Calculated properties

The etch step *TaOF + *F → TaOF2(g) (the Ta is an adatom, and takes F from the terrace) on Ta(110) with 7.3×10¹⁴ F/cm² on its terrace (1.23 nm² cell) was studied in r2SCAN+rVV10, where its tantalum-fluorine distance in the transition-state geometry, for the bond that forms equals 2.48 Å, its r‡(Ta-F), shorter of two cleaved bonds equals 2.79 Å, its Ta-F distance at the transition state, a bond that the reaction breaks, longer of two equals 3.11 Å and its lower bound on the imaginary-mode wavenumber of the transition state equals 212 1/cm.